Simulation summary

| compound | space group | case | functional | remark | result |
|---|---|---|---|---|---|
| ZrSnO₃ (010) | Pbam | - | band alignment (HSE06, as a correction to r2SCAN) | - | barrier height for electron injection from GaAs (HSE06) 1.99 eV; HSE06 hole injection barrier from GaAs -0.15 eV; HSE06 limiting barrier height from GaAs at the most stable surface -0.15 eV |
| Zr3GeO8 | I-42m | (001) surface | band alignment (HSE06, as a correction to r2SCAN) | - | barrier height for electron injection from GaAs (HSE06) 1.00 eV; HSE06 hole injection barrier from GaAs 3.41 eV; HSE06 limiting barrier height from GaAs at the most stable surface 1.00 eV |
| NiAsO3 | P1 | (2-12) surface | band alignment (HSE06, as a correction to r2SCAN+U) | from the mean of two faces 1.0 eV apart | barrier height for electron injection from GaAs (HSE06) 0.55 eV; HSE06 hole injection barrier from GaAs 2.26 eV; HSE06 limiting barrier height from GaAs at the most stable surface 0.55 eV |
| Mg₃NiO₄ (100) | Pm3̄m | - | band alignment (HSE06, as a correction to r2SCAN+U) | from the mean of two faces 0.4 eV apart | barrier height for electron injection from GaAs (HSE06) 3.21 eV; HSE06 hole injection barrier from GaAs 0.52 eV; HSE06 limiting barrier height from GaAs at the most stable surface 0.52 eV |
| Tl2PbMo2O8 | R-3m | (11-20) surface, against: GaAs | band alignment (HSE06, as a correction to r2SCAN+rVV10) | the crystal distorts in a learned potential | barrier height for electron injection from GaAs (HSE06) 0.91 eV; HSE06 hole injection barrier from GaAs 1.82 eV; lower of the HSE06 electron and hole injection barriers from GaAs 0.91 eV |
| Sr₂CaTi₃O₉ (110) | P4/mmm | atoms: as cut, against: GaAs | band alignment (HSE06, as a correction to r2SCAN+rVV10) | - | barrier height for electron injection from GaAs (HSE06) -1.71 eV; HSE06 hole injection barrier from GaAs 3.64 eV; lower of the HSE06 electron and hole injection barriers from GaAs -1.71 eV |
| Dy3CrO6 | R-3 | (21-34) surface | band alignment (HSE06, as a correction to r2SCAN) | 4f levels left out | barrier height for electron injection from GaAs (HSE06) 3.36 eV; HSE06 hole injection barrier from GaAs 0.09 eV; HSE06 limiting barrier height from GaAs at the most stable surface 0.09 eV |
| pyroxene-type BiGaO₃ (012) | - | against: GaAs | band alignment (HSE06, as a correction to r2SCAN) | - | barrier height for electron injection from GaAs (HSE06) 0.00 eV; HSE06 hole injection barrier from GaAs 1.73 eV; lower of the HSE06 electron and hole injection barriers from GaAs 0.00 eV |
| Hf3SnO8 | P2 | (001) surface, against: GaAs | band alignment (HSE06, as a correction to r2SCAN) | - | barrier height for electron injection from GaAs (HSE06) 1.10 eV; HSE06 hole injection barrier from GaAs 3.05 eV; lower of the HSE06 electron and hole injection barriers from GaAs 1.10 eV |